DFT results

Formula	Symmetry	System	Functional	Result
gold tantalum telluride (Au3TaTe4)	P-43m	at the lattice parameters of Ag3TaTe4	CAM-B3LYP	computed bandgap 4.01 eV
AuIrO2	P63/mmc	-	HISS	lowest optical phonon frequency at Γ (imaginary shown as negative) 38.84 cm^-1